First-principles data

With r2SCAN+SOC, we obtain for the (010) surface of Ir5RhAl6 (Cmmm) (12.7 Å film) a mean density of states in a window of roughly ±0.2 eV centred on E_F of 0.300 states/eV per atom.

Calculations on monoclinic GaLa2Rh (P2_1/m) with PBEsol yield a volume per atom of 24.9 Å³/atom.

With HSE06, we obtain for a tetragonal I5KRb4(100) slab (I4/mmm) (10.2 Å film) a calculated direct band gap of 4.348 eV.

Calculations on the (010) surface of MgCu2SiSe3Te (Cm) (8.2 Å film) with optPBE-vdW (remark: doubtful: it includes the strain energy of another functional's geometry) yield a γ_surf of 0.55 J/m^2.

With HSE06, we obtain for a tetragonal Hf2Ir2La(100) slab (I4/mmm) (4.5 Å film) a calculated bandgap of 0.00 eV.

Calculations on triclinic As3O24Sb5Zn12 (P1) with r²SCAN yield a CBM effective mass of 2.53 m_0.

Calculations on a tetragonal Al5Co3Ru2(110) slab (P4/mmm) (8.2 Å film) with PBEsol yield a γ_surf of 2.47 J/m^2.

Calculations on monoclinic Lu2PdPtSi2 (Pc) with r²SCAN yield a ρ_calc of 10.18 g cm⁻³, an average nearest-neighbor distance ⟨d_NN⟩ of 2.584 Å, an a of 5.685 Å, a cell parameter along the b axis of 5.685 Å, a cell parameter along the c axis of 7.688 Å and a cell angle beta (conventional cell) of 111.7 deg.

Calculations on the (0001) surface of Nb3Se4 (P63/m) (5.1 Å film) with r²SCAN yield a vacuum work function of 4.40 eV.

Calculations on a tetragonal CuO6Ru2(100) slab (P4_2/mnm) (6.7 Å film) with r²SCAN yield a γ_surf of 1.30 J/m^2.

Calculations on orthorhombic MoO3Sr with MS1 yield an enthalpy of formation of -2.45 eV atom⁻¹. In experiments on MoO3Sr (Pm-3m), the formation enthalpy is -306 kcal/mol (298 K).

With PET-OMat-S (machine-learned potential), we obtain for an orthorhombic Al2InSb3(010) slab (Imm2) (13.3 Å film) a γ_surf of 0.52 J/m^2.

With r2SCAN+rVV10, we obtain for a neutral Zr antisite on the Sn site (Zr_Sn) (site 3 of 4) in trigonal S4Se6Sn4Zr (P3m1) (45-atom cell, from the pure elements) a formation energy of -2.72 eV.

With r²SCAN, we obtain for a neutral Si antisite on the Ir site (Si_Ir) in tetragonal IrSi3U (I4mm) (25-atom cell) a mean density of states in a window of roughly ±0.4 eV centred on E_F of 0.526 states/eV per atom, a degree of spin polarisation around E_F of 44.80 %, a total spin moment m_s of the cell of 13.69 μ_B and a largest local magnetic moment (spin contribution) of 2.520 μ_B.

With r2SCAN+rVV10, we obtain for a neutral Rb monovacancy (V_Rb) (site 2 of 3) in monoclinic Cu2KP2Rb3 (Pm) (32-atom cell, from the pure elements) (remark: doubtful: it includes the strain energy of another functional's geometry) a formation energy of 1.22 eV.

Calculations on Cu substituting for Zn (Cu_Zn) (3-fold site) in rhombohedral MgO6WZn2 (R3) (1 in 8) with r2SCAN+D3(BJ) (remark: doubtful: the run may have ended in a false, metastable or unconverged electronic or spin state) yield a substitutional energy of 2.61 eV.

With PBEsol, we obtain for hexagonal Ni2SbSn (P-6m2) a mean density of states in a window of roughly ±0.4 eV centred on E_F of 0.486 states/eV per atom.

With PBEsol, we obtain for an orthorhombic Ge3Y(100) slab (Cmcm) (4.0 Å film) a γ_surf of 1.09 J/m^2.

Calculations on a slab cut parallel to the (100) plane of CdMgO6Zn4 (about 13 Å thick ({001} on the underlying tetragonal axes)) with HSE06 yield a calculated bandgap of 2.32 eV.

Calculations on monoclinic As4ReRh3 (Pm) with PBEsol+DMFT yield a largest long-lived d-shell local moment in the paramagnetic state of 0.069 μ_B, a largest instantaneous d-shell magnetic moment of 1.191 μ_B and a ratio of the quasiparticle effective mass to the band mass of 1.054.

With PET-OMat-S (machine-learned potential), we obtain for BaPdIn (P213) a speed of sound (longitudinal, polycrystalline) of 2.769 km/s, a v_t (polycrystal) of 1.225 km/s and a Θ_D (elastic) of 129.4 K.

Calculations on Cr substituting for Ni in NiSi2 (Fm-3m) (1 in 16) with r²SCAN yield an a of 5.380 Å, a ⟨d⟩ from the doped site to its 8 NNs of 2.322 Å and a ΔV/V (per-atom volumes) of 0.021 %.

With PBEsol, we obtain for Ti substituting for Sc (Ti_Sc) in orthorhombic F7KSc2 (Cmmm) (25% Ti) a calculated largest gap near E_F of 4.941 eV and a calculated E_LUMO − E_HOMO of 0.046 eV.

Calculations on rhombohedral Ga3HfZn3 (R-3m) with r2SCAN+SOC yield a volume per atom of 17.7 Å³/atom.